Calculated properties

gaseous InH3(PMe3) (name: trihydrido(trimethylphosphine)indium) was studied in binary-encounter-Bethe (BEB) theory on G0W0 levels//ωB97X-D3(BJ) (remark: not checked against measurements), where its total electron impact ionisation cross-section at 10 eV equals 0.291 Å², its total electron impact ionisation cross-section at 12 eV equals 1.47 Å², its total electron impact ionisation cross-section at 15 eV equals 3.49 Å², its total electron impact ionisation cross-section at 20 eV equals 7.79 Å², its total electron impact ionisation cross-section at 30 eV equals 13.8 Å² and its total electron impact ionisation cross-section at 50 eV equals 18.3 Å². Hf on Zr's site next to N on O's site in monoclinic ZrO2 (P21/c) (charge 0, spin 1/2, on the O site with 3 Zr at a mean 2.09 Å, about C1 symmetry, nucleus: Zr with 6 O at 2.07 to 2.28 Å and 1 N at 2.12 Å, 2.12 Å from the atom with the most spin) was studied in PBEsol on HSE06 geometries (remark: this charge is never the stable one; the isotropic part is numerically unsure by about 3 MHz; the isotropic part lacks core polarization), where its ⁹¹Zr isotropic hyperfine coupling constant equals 11.5 MHz. the entrance-channel complex of the gas-phase Al(CH₃)(NH₂)₂ + NH₃ → Al(NH₂)₃ + CH₄ protolysis (singlet) was studied in r2SCAN-D4//ωB97X-D3(BJ) (remark: not checked against measurements), where its ΔH(298 K) relative to separated reactants equals -78.7 kJ/mol. Within r2SCAN ΔSCF on r2SCAN+rVV10 geometries, an N atom (in C5H12CuNO; bonded to 3 C and Cu) of the adsorbed product of the step Si-H* + Cu(dmap)2 → Si-Cu(dmap)* + Hdmap (dmap = 1-dimethylamino-2-propoxo) on 2×1-reconstructed Si(100) slab with both atoms of every dimer singly H-terminated (coverage 0.85 per nm²) (remark: its lab check passed, but had no case like this; the product may have lower forms) is found to have a N 1s core-level binding energy (CLBE, from the surface's pre-adsorption vacuum level, aligned to one measured peak) of 404.68 eV. The recoil ejection of Si from the surface of α-cristobalite SiO2(101) with 4.9 single silanols per nm², then modified (OH replaced by Cl: 1.2 per nm²) (kick along the outward normal to the Si atom, which has 4 Si-O bonds to the surface and lies 2.77 Å below the highest atom, 1.63 nm² cell at 0 K) was studied in RPBE on r2SCAN geometries (remark: not checked against measurements), where its ΔE for removal of neutral Si to infinity (all atoms frozen) equals 20.00 eV. Within HSE06, a boron substitutional on oxygen (BO) in rhombohedral perovskite AlLaO₃ (remark: r2SCAN misplaces the host's 4f levels; the host's gap may be too narrow) is found to have a (+3/+2) triple donor level above the valence band of 3.54 eV, a (+3/+2) triple donor level below the conduction band of 1.94 eV, a (+2/-1) transition level above the valence band of 3.75 eV, a (+2/-1) transition level below the conduction band of 1.73 eV, a (-1/-2) double acceptor level above the valence band of 4.34 eV and a (-1/-2) double acceptor level below the conduction band of 1.14 eV. Within HSE06, Ce at the Ge position in GeSi3 (No. 115) (ordered phase of the alloy) (remark: a charge may not be stable; this method missed its lab check on levels) is found to have a zero-phonon line (ZPL) for hole capture at q = -1 of 0.49 eV, a Franck-Condon shift d_FC for capture of a hole by a center of charge -1 of 0.16 eV, a mean phonon energy of the q → q + 1 hole-capture transition with q = -1 of 26 meV, a S (Huang–Rhys, lower bound) for h⁺ capture at q = -1 of 6.3, a classical hole capture barrier (q = -1) of 0.16 eV and a PL peak position for radiative hole capture by the -1 charge state of 0.33 eV. Within DD-PBE0 on r2SCAN geometries, ruthenium interstitial in amorphous Sc₂O₃ (Fermi level at mid-gap) (remark: not checked against measurements; a learned potential made the glass) is found to have an equilibrium charge state of 2 e. CH₃CH(CH₃)NCH₂* → CH₃CH(CH₃)NCH* + H* on the Al-terminated NiAl(100) surface was studied in rev-vdW-DF2, where its C-H separation at the saddle point for the dissociating bond equals 1.55 angstrom, its ν‡ (magnitude of the imaginary frequency, fixed slab) equals 731 1/cm, its net Bader charge on the adsorbate in the activated complex equals -1.60 e and its ZPE correction to the forward barrier equals -0.15 eV. Sc_Ti defect at a depth of 4.6 Å in Si/Ti-terminated C54-TiSi₂(131) (axes a < b < c) was studied in r2SCAN+rVV10 on rescaled rev-vdW-DF2 geometries (remark: the same calculation in rev-vdW-DF2 missed its lab check on pure metals), where its E_f(Sc_Ti) with respect to solid Sc and Ti equals 0.81 eV. Within r2SCAN+rVV10, the band of the bend of CH bonded to two C and Rh (mixed with the C-C stretch of CH bonded to two C and Rh; the 3rd highest in wavenumber of 6 such; 2 modes per cell) at the reacting site after the step RuCp2 → Ru(C5H5)* + C5H5* on bare Rh(111) (1.0 nm² cell) (remark: the product may have lower forms) is found to have a contribution of the assigned motion to the band of 71 %. A C atom (in C4H10GaO; bonded to 2 H, O and C) of the adsorbed product of the step O-GaEt2* + N2O → O-GaEt(OEt)* + N2 (earlier: GaEt3 binds at O-H and loses Et as C2H6) on hydroxylated β-Ga₂O₃(010) surface with 5.8 terminal and 5.8 bridging OH groups per nm² (coverage 0.73 per nm²) was studied in r2SCAN on r2SCAN+rVV10 geometries (remark: the product may have lower forms), where its ground-state Bader charge of C equals 0.52 e, its Bader charge of C with the core hole (hole charge included) equals -0.60 e and its Bader electron gain ΔN of the adsorbate in response to core ionization (overestimates the transferred charge) equals 0.16. An H atom (of a hydroxyl; nearest O at 0.973 and 1.98 Å; its O has Zn at 1.93 Å (which has 4 O), Ga at 1.94 Å (6 O)) at interstitial H (charge -1; as a hydroxyl; nearest metals Zn at 2.3 Å, Ga at 2.4 Å, Zn at 2.9 Å, Ga at 2.9 Å and Ga at 3.1 Å) in a-GaZnO (Ga:Zn = 2:1) was studied in LAK on r2SCAN geometries (remark: such values missed their lab check, which had only other elements; a learned potential made the glass; metals trap two of the electrons; includes a lasting rearrangement of the glass), where its electric quadrupole coupling constant C_Q of the ²H nucleus equals 0.269 MHz and its electric-field-gradient (EFG) asymmetry η equals 0.09. Within r2SCAN, an O atom (bonded to 2 In and 1 Ga; to 3 In without the defect; 3.18 Å from the defect) at interstitial H (charge -1; as a hydroxyl; nearest metals In at 2.8 Å, In at 2.8 Å, In at 3.0 Å, In at 3.0 Å and In at 3.2 Å) in a-InGaO (In:Ga = 2:1) (remark: not checked against measurements; a learned potential made the glass; metals trap two of the electrons, and in HSE06 such forms are almost never as stable as charge +1; includes a lasting rearrangement of the glass; without the cell's charged background, about 0.2 eV higher per unit of positive charge; with the core hole its sign may differ) is found to have an O 1s binding energy shift in the initial-state approximation, relative to the O mean in the pristine film of -0.12 eV and a change in the atom's initial-state O 1s binding energy on introducing the defect of 0.00 eV. Within r2SCAN, the sulfur-carbon pair (SN–CN) in w-AlN (charge 0, Cs symmetry) is found to have an average distance between the defect C atom and 4 neighboring Al atoms of 1.893 angstrom and a total spin magnetic moment of 0 Bohr magnetons. Within PBEsol on HSE06 geometries, the phosphorus-aluminum pair (PSi–AlSi) in zircon-type ZrSiO₄ (charge +1, spin 1/2, about Cs symmetry, nucleus: O with 1 Si at 1.63 Å and 2 Zr at 2.12 to 2.31 Å, 2.79 Å from the atom with the most spin, mean of 2 alike) is found to have an isotropic ¹⁷O HFCC of -2.99 MHz, a ¹⁷O dipolar hyperfine coupling T (A∥ = a_iso + 2T) of -7.28 MHz, a quadrupolar coupling constant χ of oxygen-17 of 2.29 MHz and a ∫(ρ↑ − ρ↓) dV over the atom's Voronoi cell of 0.045 electrons.